Computed values

[r2SCAN] Nb2 Pd9 Y1 (I4/mmm): cell volume per atom = 16 Å3/atom
[HSE06] Co2 Cu1 F6 (P4₂/mnm): largest magnitude of the magnetisation integrated over one Co-centred atomic sphere = 2.63 Bohr magnetons, largest magnitude of the magnetisation integrated over one Cu-centred atomic sphere = 0.83 Bohr magnetons
[r2SCAN] TiCoIrAl (F-43m): Im ε_inter at ħω = 0.5 eV = 28, Im ε_inter at ħω = 0.75 eV = 23, Im ε_inter at ħω = 1 eV = 14, Im ε_inter at ħω = 1.25 eV = 9.2, Im ε_inter at ħω = 1.5 eV = 12, Im ε_inter at ħω = 2 eV = 13
[r2SCAN+rVV10] Sb2 Sc1 Y3 (Ibam): magnetic polarization J = 0.039 T, degree of spin polarisation at the Fermi energy = 20 %